r2SCAN with a full core hole run on amorphous Ga-Zn-O with Ga:Zn = 1:5, O atom (neighbours Ga at 1.82 Å (which has 4 O), Zn at 1.96 Å (4 O), Zn at 1.97 Å (4 O)), quenched structure 4, no defects, broadening of 1 eV, energy axis shifted so the ZnO peak matches experiment (remark: such values missed their lab check; a learned potential made the glass) finished: oxygen K-edge photoabsorption onset (defined by σ reaching 0.25 Mb) = 532.07 eV, O K-edge XAS centroid (528–548 eV) = 538.52 eV, O K-edge XANES peak energy (peak 1 of 2) = 534.9 eV, O K-edge XAS peak position (peak 2 of 2) = 542.7 eV
PBEsol on rescaled r2SCAN geometries run on an extra N atom in amorphous W64B20N16, in one cell, at the highest saddle of the easiest endless path, with nearby atoms W 1.98, W 2.00, W 2.12 Å away, without zero-point energy (remark: not checked against measurements; a cell of the glass isn't fully settled; the settled glass's own saddles weren't calculated, which makes the barrier unsure; a most stable site has a host atom moved to another place, and a lower one may have been missed; exchange with the host's own atoms wasn't searched, and may be easier; for H in metallic glasses such barriers are mostly above the measured ones; a learned potential made the glass) finished: activation energy for diffusion Qd = 2.22 eV
rev-vdW-DF2 run on elementary step Mo(OH)Cl4* + H* → MoCl4* + H2O* on β-Mo2N(001) with mixed Mo/N termination (remark: this method puts whole depositions too far uphill) finished: ΔE of reaction with adsorbates at infinite separation = 0.41 eV
r2SCAN+rVV10 run on α-quartz SiO2(0001) with a bare, siloxane-reconstructed surface, etch step (*O)3SiF + HCl(g) → (*O)2SiClF + *OH (HCl breaking the Si-O back bond; once the site has reacted with 1 HF), cell area 1.44 nm² (remark: one edge is a state of the slab's back) finished: highest occupied level of the slab relative to the vacuum level before reaction = -8.63 eV, slab LUMO energy vs. vacuum before the reaction step = -2.39 eV